DFT results

r²SCAN+rVV10 gives the reaction H2(g) + Cl* → H* + HCl(g) (exchange with a surface group; the two bonds swap partners) at a surface Si atom on Cl-covered Si(001)-(2×1) whose reaction site has one C atom directly underneath (2.36 nm² cell) a transition-state interatomic distance of the H–Si bond made in the reaction of 1.68 angstrom, a transition-state interatomic distance of the H–Cl bond made in the reaction of 1.70 angstrom, a TS bond length of the H–H bond that is cleaved of 0.90 angstrom, a TS bond length of the Si–Cl bond that is cleaved of 2.67 angstrom and a lower bound on the TS imaginary frequency of 594 cm⁻¹.

r²SCAN+rVV10 gives the reaction H2(g) + Br* → H* + HBr(g) (exchange with a surface group; the two bonds swap partners) at a surface Si atom on Br-covered Si(111) (1.15 nm² cell) a transition-state interatomic distance of the H–Si bond made in the reaction of 1.65 angstrom, a transition-state interatomic distance of the H–Br bond made in the reaction of 1.71 angstrom, a TS bond length of the H–H bond that is cleaved of 0.96 angstrom, a TS bond length of the Si–Br bond that is cleaved of 2.80 angstrom and a lower bound on the TS imaginary frequency of 710 cm⁻¹.